Calculations on RuSTe in Cm with SevenNet-l3i5 (machine-learned potential) yield a bulk modulus K of 82 GPa.
With PET-MAD-S 1.6+D3(BJ) (machine-learned potential), we obtain for rhombohedral Ga4Al3As7 in R3m, rhombohedral (ordered R3m structure with 14% unlike-atom pairs) a bulk modulus K of 68 GPa.
With PBE, we obtain for InGaAlAs3 in Imm2 a bulk modulus K of 58 GPa.
Calculations on Zr6AlSiC4 in P-6m2 with PET-MAD-S 1.6 (machine-learned potential) yield a bulk modulus K of 150 GPa.
With SevenNet-l3i5 (machine-learned potential), we obtain for trigonal TaSiC2 in P3m1, trigonal a bulk modulus K of 203 GPa.
Calculations on BaNbS3 in P63/mmc with PBEsol yield a bulk modulus K of 56 GPa.
With MACE-MPA-0 (machine-learned potential), we obtain for monoclinic PtNi3SiGe3 in Pm, monoclinic a bulk modulus K of 134 GPa.
With MACE-MPA-0 (machine-learned potential), we obtain for monoclinic Zn2InAl3O8 in Cm, monoclinic a bulk modulus K of 177 GPa.